Computed values

## TiAl3C3 (space group P63/mmc), P substituting for C (3-fold site), 1 in 18
PET-MAD-S 1.6 (machine-learned potential) results
substitution energy: 0.11 eV

## GeSi3 (space group P3m1), substitutional As impurity at the Ge site (AsGe) (next to 1 Ge and 3 Si), 1 out of 9
TPSS results
remark: doubtful: it includes the strain energy of another functional's geometry
substitution energy: 0.50 eV

## BaCdAsF (space group P4/nmm), In substituting for Cd, 1 in 8
DFT-LDA results
substitution energy: 0.79 eV

## Cd2SSe (space group P4/mmm), substitutional Cl impurity at the S site (ClS), 1 out of 8
DFT (PBEsol) results
remark: doubtful
substitution energy: -0.80 eV

## Ga3PAs2 (space group P3m1), substitutional C impurity at the P site (CP), biaxial ε_∥ = +0.5% in (0001) ({111} in cubic indices), 1/4 substitution
DFT-LDA results
remark: doubtful: it includes the strain energy of another functional's geometry
substitution energy: 3.48 eV

## L12 Pt3In (space group Pm-3m), substitutional Cd impurity at the In site (CdIn), 1 out of 8
LAK results
remark: doubtful: it includes the strain energy of another functional's geometry
substitution energy: 0.82 eV

## W4SSe7 (space group Pm), substitutional I impurity at the Se site (ISe) (site 2 of 7), 1 out of 14
PET-OMat-S (machine-learned potential) results
remark: doubtful: it includes the strain energy of another functional's geometry
substitution energy: 1.58 eV

## NbAsP (space group C2/m), substitutional O impurity at the P site (OP), 1 out of 12
MACE-MPA-0 (machine-learned potential) results
substitution energy: -0.31 eV

## PtPd2 (space group P-3m1), substitutional Co impurity at the Pd site (CoPd) (next to 12 Pd), 1 out of 16
DFT (PBE) results
substitution energy: 0.16 eV

## Ti2Nb2CN3 (space group I4/mmm), substitutional B impurity at the N site (BN) (next to 2 Nb and 4 Ti), 1 out of 12
SevenNet-l3i5 (machine-learned potential) results
substitution energy: 2.02 eV

## CaF2-type nickel disilicide, substitutional Sb impurity at the Si site (SbSi), 1 out of 16
PET-MAD-S 1.6 (machine-learned potential) results
substitution energy: 2.26 eV

## InAlO3 (space group P6_3/mmc), substitutional Ge impurity at the Al site (GeAl), 1 out of 6
DFT (PBE) results
substitution energy: 4.88 eV

## NaNbO3 (space group R3c), F substituting for O, 1 in 18
r²SCAN+D3(BJ)-ATM results
remark: doubtful: it includes the strain energy of another functional's geometry
substitution energy: -0.61 eV

## Cd2Zn2S3Se (space group P3m1), substitutional Br impurity at the S site (BrS) (site 2 of 3), 1 out of 12
DFT (PBE) results
substitution energy: 0.95 eV

## TiMoS2Te2 (space group P3m1), Sc substituting for Ti, 1 in 4
PET-OMAD-S (machine-learned potential) results
remark: doubtful: it includes the strain energy of another functional's geometry
substitution energy: -0.49 eV

## InGa3Se4 (space group P3m1), substitutional Sn impurity at the In site (SnIn), 1 out of 4
DFT-LDA results
remark: doubtful: it includes the strain energy of another functional's geometry
substitution energy: 1.16 eV